[DFT-r2SCAN] Mg3Y2Cu (R-3m), neutral Y vacancy defect, supercell of 24 atoms: mean density of states in a window of roughly ±0.4 eV centred on E_F = 0.817 states/eV per atom
[DFT (LDA)] HgTeSe2 (C2/m) (remark: doubtful: it relaxed to a cell whose proportions differ from the given one's by over 8%; without LO-TO splitting): top zone-centre optical mode = 207 cm⁻¹